Computed values

[r²SCAN] AlN(0001)/MoN interface: areal energy density of the interface = 0.28 J/m2
[r²SCAN] ErSb on GaN(000-1): areal energy density of the interface = 0.59 J/m2
[r²SCAN] 4H-SiC(0001)/CuS interface: areal energy density of the interface = 0.43 J/m2
[r²SCAN] InAlP2(001)/Au2Pb interface: areal energy density of the interface = 0.50 J/m2
[r²SCAN] GaN(0001)/Er interface: areal energy density of the interface = -3.37 J/m2
[r²SCAN] AlGaN2(10-10)/Tm interface: areal energy density of the interface = -3.56 J/m2
[r²SCAN] BAs(110)/NbN interface: areal energy density of the interface = 1.76 J/m2
[r²SCAN] In2AsP(001)/Au interface: areal energy density of the interface = 0.38 J/m2
[r²SCAN] AlGaSb2(001)/AuSn interface: areal energy density of the interface = 0.46 J/m2
[r²SCAN] GaAs(110)/MoN interface: areal energy density of the interface = 1.24 J/m2
[r²SCAN] NiGe on InAlP2(001): areal energy density of the interface = 0.99 J/m2
[r²SCAN] Cd2SeTe(001)/PtIn2 interface: areal energy density of the interface = 0.59 J/m2
[r²SCAN] AlGaAs2(001)/AuGa2 interface: areal energy density of the interface = 0.67 J/m2
[r²SCAN] GaN(000-1)/Lu3Si5 interface: areal energy density of the interface = 0.21 J/m2
[r²SCAN] AlP(001)/PdSn4 interface: areal energy density of the interface = 0.75 J/m2
[r²SCAN] GaN(000-1)/NbN interface: areal energy density of the interface = 0.38 J/m2
[r²SCAN] α-Ga2O3(11-20)/Yb interface: areal energy density of the interface = -7.60 J/m2
[r²SCAN] CdS(0001)/MoN interface: areal energy density of the interface = 0.39 J/m2
[r²SCAN] AlGaAs2(110)/ErAu interface: areal energy density of the interface = -0.04 J/m2
[r²SCAN] Si(111)/TaN interface: areal energy density of the interface = 0.54 J/m2
[r²SCAN] SiGe(110)/Yb3Ge5 interface: areal energy density of the interface = 0.50 J/m2
[r²SCAN] diamond(110)/Fe interface: areal energy density of the interface = 4.29 J/m2
[r²SCAN] Tm on AlN(000-1): areal energy density of the interface = 0.05 J/m2
[r²SCAN] EuSi2 on 3C-SiC(001): areal energy density of the interface = 1.40 J/m2